Calculated properties

[ωB97M-V//ωB97X-D3(BJ)] gaseous Zn(hmds), name: (bis(trimethylsilyl)amido)zinc (remark: not checked against measurements): AIE = 7.30 eV
[r²SCAN+rVV10] short-circuited W(110)/Pca2_1-Hf₀.₅Zr₀.₅O₂(001)/W(110) heterostructure, 8 cation planes thick, ordered alloy, bcc W strained to fit the film, abrupt single-domain model, polarization counted from cubic fluorite, with Y in place of all the outermost cations and 1/2 O removed for each outermost cation at its top interface, polarized toward the top interface, planes counted from the interface that the polarization points away from (remark: not checked against measurements): out-of-plane polar shift between the cation and anion sublattices at cation layer 2 = 0.25 angstrom, out-of-plane polar shift between the cation and anion sublattices at cation layer 3 = 0.26 angstrom, out-of-plane polar shift between the cation and anion sublattices at cation layer 4 = 0.27 angstrom, out-of-plane polar shift between the cation and anion sublattices at cation layer 5 = 0.27 angstrom, out-of-plane polar shift between the cation and anion sublattices at cation layer 6 = 0.26 angstrom, out-of-plane polar shift between the cation and anion sublattices at cation layer 7 = 0.25 angstrom
[HSE06] oxygen vacancy complexed with 2 H in the vicinity of the interface of amorphous Al₂O₃ with bixbyite-type In₂O₃(001), 5.2 Å into the amorphous Al2O3 from interface 1 (remark: one site in one model; a nearby site is lower; a lower state of another sort isn't counted; a lower structure may be missing; not checked against measurements): EB (positive = exothermic binding) from 2 atomic H, same charge +2 on both sides of the reaction = 6.33 eV
[PBEsol] vacancy-compensated Ba-doped Pca2₁ ZrO₂, Ba on 3.12% of cation sites and vacancies on 1.56% of O sites, (111) film at -1% biaxial strain, one quasi-random Zr31BaO63 cell, single domain, axis 1 the long one and 3 along the polarization as counted from fluorite (remark: not checked against measurements): stiffness matrix element C11 = 368 GPa, stiffness matrix element C22 = 343 GPa, stiffness matrix element C33 = 339 GPa, stiffness matrix element C23 = 115 GPa, stiffness matrix element C13 = 116 GPa, stiffness matrix element C12 = 146 GPa